[transition-state theory on rev-vdW-DF2//r2SCAN+rVV10] amorphous SiO₂ with 4.1 OH/nm², reaction O-H* + Hf(NMe2)4 → O-Hf(NMe2)3* + HNMe2 (Hf(NMe2)4 = tetrakis(dimethylamido)hafnium) at a full inhibitor layer of 2,2,6,6-tetramethyl-3,5-heptanedione (enol) (bound by Hthd + OH* → C11H19O2* + H2O; 1.4 per nm²), 1.45 nm² cell, gas at 10 Pa (remark: not checked against measurements; from a constrained structure, not a true saddle; one patch of a glass that a learned potential made; the reference layer relaxed to a lower form; the slab has a lower form; with estimated vibrations): Arrhenius activation energy at 250 °C, relative to the adsorbed state = 1.29 eV, log10(k/s⁻¹) from the adsorbed state at 250 °C = -2.5, decadic logarithm of the reverse reaction rate constant, k in s⁻¹, at 250 °C = 5.4, log10 of the reactive sticking coefficient at 250 °C = -15.3
[transition-state theory on r2SCAN+rVV10] amorphous HfO₂ with 6.7 OH/nm², reaction O-H* + MoO2Cl2 → O-MoO2Cl* + HCl at a full inhibitor layer of butylphosphonic acid (bound by BuPO3H2 + OH* → PC4H10O3* + H2O; 3.3 per nm²), less one molecule per cell,, 1.19 nm² cell, gas at 10 Pa (remark: not checked against measurements; one patch of a glass that a learned potential made; with estimated vibrations): Arrhenius activation energy at 400 °C, relative to the adsorbed state = 0.82 eV, log10 of the prefactor of the reaction from the adsorbed state in s⁻¹ at 400 °C = 13.2, log10(k/s⁻¹) from the adsorbed state at 400 °C = 7.1, decadic logarithm of the reverse reaction rate constant, k in s⁻¹, at 400 °C = 10.9, log10 of the reactive sticking coefficient at 400 °C = -3.3
[transition-state theory on rev-vdW-DF2//r2SCAN+rVV10] pristine W(110), reaction HfCl4 → HfCl3* + Cl* at a full inhibitor layer of 1,2,4-triazole (bound by triazole → C2H3N3*; 2.7 per nm²), less one molecule per cell,, 1.48 nm² cell, gas at 10 Pa (remark: not checked against measurements; an unconfirmed saddle; with estimated vibrations): Arrhenius activation energy at 250 °C, relative to the adsorbed state = 0.19 eV, log10(k/s⁻¹) from the adsorbed state at 250 °C = 11.2, decadic logarithm of the reverse reaction rate constant, k in s⁻¹, at 250 °C = 12.5, log10 of the forward turnover frequency in s⁻¹ at 250 °C, neglecting the reverse reaction = 4.1
[transition-state theory on optB88-vdW//r2SCAN+rVV10] amorphous TiO₂ with 4.1 OH/nm², reaction [C4H9S]* + Ru(EtCp)2 → EtCp* + [C4H9S]Ru(EtCp) (Ru(EtCp)2 = bis(ethylcyclopentadienyl)ruthenium) at a full inhibitor layer of butanethiol (bound by BuSH + OH* → C4H9S* + H2O; 2.7 per nm²), 1.46 nm² cell, gas at 10 Pa (remark: not checked against measurements; from a constrained structure, not a true saddle; one patch of a glass that a learned potential made; the constraint may raise the top; the products lie above the transition state; with estimated vibrations): Arrhenius activation energy at 250 °C, relative to the adsorbed state = 1.92 eV, log10(k/s⁻¹) from the adsorbed state at 250 °C = -5.7, log10 of the reactive sticking coefficient at 250 °C = -15.3
[transition-state theory on rev-vdW-DF2//r2SCAN+rVV10] amorphous Si3N4 with 4.3 NH2 and 4.3 NH per nm², reaction [C5H7O2]* + Ru(dmbd)(CO)3 → [C5H7O2]Ru(dmbd)(CO)2* + CO (Ru(dmbd)(CO)3 = tricarbonyl(2,3-dimethylbutadiene)ruthenium) at a full inhibitor layer of acetylacetone (enol) (bound by Hacac + NH2* → C5H7O2* + NH3; 3.4 per nm²), less one molecule per cell,, 1.16 nm² cell, gas at 10 Pa (remark: not checked against measurements; an unconfirmed saddle; its edge-sharing tetrahedra may be unusually reactive; one patch of a glass that a learned potential made; the slab has a lower form; with estimated vibrations): Arrhenius activation energy at 250 °C, relative to the adsorbed state = 1.85 eV, log10(k/s⁻¹) from the adsorbed state at 250 °C = -3.6, decadic logarithm of the reverse reaction rate constant, k in s⁻¹, at 250 °C = 7.9, log10 of the reactive sticking coefficient at 250 °C = -16.3
[transition-state theory on optB88-vdW//r2SCAN+rVV10] pristine Cu(111), reaction HfCp(NMe2)3 → C11H22HfN3* + H* (by C-H scission; HfCp(NMe2)3 = (cyclopentadienyl)tris(dimethylamido)hafnium) at a full inhibitor layer of 2,2,6,6-tetramethyl-3,5-heptanedione (enol) (bound by Hthd → C11H19O2* + ½ H2; 1.3 per nm²), less one molecule per cell,, 1.48 nm² cell, gas at 10 Pa (remark: not checked against measurements; the inhibitors move aside, over an unknown barrier; with estimated vibrations): Arrhenius activation energy at 250 °C, relative to the adsorbed state = 0.60 eV, log10(k/s⁻¹) from the adsorbed state at 250 °C = 6.9, log10 of the reactive sticking coefficient at 250 °C = 0.0
[transition-state theory on rev-vdW-DF2//r2SCAN+rVV10] pristine Ru(0001), reaction RuCpEt(CO)2 → Ru(C5H5)Et(CO)* + CO* (RuCpEt(CO)2 = dicarbonyl(cyclopentadienyl)(ethyl)ruthenium) at a full inhibitor layer of (dimethylamino)trimethylsilane (bound by SiMe3(NMe2) → SiC5H14N* + ½ H2; 1.9 per nm²), 1.57 nm² cell, gas at 10 Pa (remark: not checked against measurements; from a constrained structure, not a true saddle; the inhibitors move aside, over an unknown barrier; the top may be a constrained point on the way into the layer; with estimated vibrations): Arrhenius activation energy at 250 °C, relative to the adsorbed state = 0.57 eV, log10(k/s⁻¹) from the adsorbed state at 250 °C = 6.6, decadic logarithm of the reverse reaction rate constant, k in s⁻¹, at 250 °C = -8.1, log10 of the reactive sticking coefficient at 250 °C = -8.0
[transition-state theory on r2SCAN+rVV10] pristine Pt(111), reaction C5H14NSi* + H2 → SiMe3(NMe2) + H* at a full inhibitor layer of (dimethylamino)trimethylsilane (bound by SiMe3(NMe2) → SiC5H14N* + ½ H2; 1.8 per nm²), 1.67 nm² cell, gas at 10 Pa (remark: this method missed its lab check on layers' densities and losses): Arrhenius activation energy at 250 °C, relative to the adsorbed state = 0.22 eV, log10 of the prefactor of the reaction from the adsorbed state in s⁻¹ at 250 °C = 12.3, log10(k/s⁻¹) from the adsorbed state at 250 °C = 10.2, decadic logarithm of the reverse reaction rate constant, k in s⁻¹, at 250 °C = 5.8, kB T² d ln k_des/dT for the gaseous product at 250 °C = 1.22 eV, log10 of the pre-exponential factor for product desorption in s⁻¹ at 250 °C = 18.7
[transition-state theory on r2SCAN+rVV10] bare Mo(110), reaction Hf(NMe2)4 → C8H23HfN4* + H* (by C-H scission; Hf(NMe2)4 = tetrakis(dimethylamido)hafnium) at a full inhibitor layer of bis(dimethylamino)dimethylsilane (bound by SiMe2(NMe2)2 → SiC6H17N2* + ½ H2; 2.0 per nm²), less one molecule per cell,, 1.54 nm² cell, gas at 10 Pa (remark: not checked against measurements; an unconfirmed saddle; the inhibitors move aside, over an unknown barrier; with estimated vibrations): Arrhenius activation energy at 250 °C, relative to the adsorbed state = 0.57 eV, log10 of the prefactor of the reaction from the adsorbed state in s⁻¹ at 250 °C = 13.1, log10(k/s⁻¹) from the adsorbed state at 250 °C = 7.6, decadic logarithm of the reverse reaction rate constant, k in s⁻¹, at 250 °C = 0.9, log10 of the reactive sticking coefficient at 250 °C = -0.9
[transition-state theory on r2SCAN+rVV10] amorphous Al₂O₃ with 7.2 OH/nm², reaction O-[C4H11Si]* + MoCl5 → O-MoCl4* + [C4H11Si]Cl at a full inhibitor layer of butylsilane (bound by SiH3(nBu) + H* → SiC4H11* + H2; 2.7 per nm²), 1.11 nm² cell, gas at 10 Pa (remark: not checked against measurements; an unconfirmed saddle; one patch of a glass that a learned potential made; the slab has a lower form; with estimated vibrations): Arrhenius activation energy at 400 °C, relative to the adsorbed state = 0.69 eV, log10 of the prefactor of the reaction from the adsorbed state in s⁻¹ at 400 °C = 13.2, log10(k/s⁻¹) from the adsorbed state at 400 °C = 8.0, decadic logarithm of the reverse reaction rate constant, k in s⁻¹, at 400 °C = 8.5, log10 of the reactive sticking coefficient at 400 °C = -3.4
[transition-state theory on HSE06-D3(BJ)//r2SCAN+rVV10] wurtzite-structure (B4) CoO(0001) with 5.7 bridging OH per nm², standing in for the native oxide of cobalt, reaction O-H* + HfCl4 → O-HfCl3* + HCl at a full inhibitor layer of aniline (bound by aniline + OH* → C6H6N* + H2O; 3.6 per nm²), 1.40 nm² cell, gas at 10 Pa (remark: not checked against measurements; a higher saddle may lie on the way; from a constrained structure, not a true saddle; the rate leaves out the wait in a deeper state, so may be far too fast; with estimated vibrations): Arrhenius activation energy at 250 °C, relative to the adsorbed state = 0.93 eV, log10(k/s⁻¹) from the adsorbed state at 250 °C = 4.1, log10 of the reactive sticking coefficient at 250 °C = 0.0
[transition-state theory on r2SCAN+rVV10] Si(100)-(2×1), with one H on each dimer atom, reaction Si-H* + SiH2I2 → Si-I* + SiH3I, 1.18 nm² cell, gas at 10 Pa (remark: this method missed its lab check on sticking probabilities): Arrhenius activation energy at 250 °C, relative to the adsorbed state = 1.39 eV, log10 of the prefactor of the reaction from the adsorbed state in s⁻¹ at 250 °C = 13.1, log10(k/s⁻¹) from the adsorbed state at 250 °C = -0.3, decadic logarithm of the reverse reaction rate constant, k in s⁻¹, at 250 °C = -2.4, log10 of the reactive sticking coefficient at 250 °C = -14.8
[transition-state theory on rev-vdW-DF2//r2SCAN+rVV10] hydroxylated m-ZrO₂(-111), bridging OH coverage 4.5 nm⁻², reaction O-H* + Ru(tmm)(CO)3 → O-Ru(CO)3(tmm·H)* (Ru(tmm)(CO)3 = tricarbonyl(trimethylenemethane)ruthenium) at a full inhibitor layer of trimethoxy(propyl)silane (bound by Si(nPr)(OMe)3 + H* → SiC5H13O2* + CH4O; 2.3 per nm²), 1.33 nm² cell, gas at 10 Pa (remark: not checked against measurements; from a constrained structure, not a true saddle; with estimated vibrations): Arrhenius activation energy at 250 °C, relative to the adsorbed state = 3.72 eV, log10(k/s⁻¹) from the adsorbed state at 250 °C = -22.7, log10 of the reactive sticking coefficient at 250 °C = -37.5